{"formula": "Ti3Nb3Si4", "sg": "Amm2", "xc": "HISS", "density of states within about 0.2 eV of the Fermi level [states/eV per atom]": 0.250}